Simulation summary

r2SCAN+rVV10 run on CoCp(CO)2 adsorbed on Ir(111), with a quarter layer of O in fcc hollows (2×2), coverage 0.98 × 10¹⁴ cm⁻², molecular state (remark: at best metastable, as a reacted form is lower in r2SCAN+rVV10; a bond of the surface opens) finished: largest change in Co-C bond length on adsorption = 0.222 Å, largest change in C-O bond length on adsorption = 0.026 Å, largest change in C-C bond length on adsorption = 0.018 Å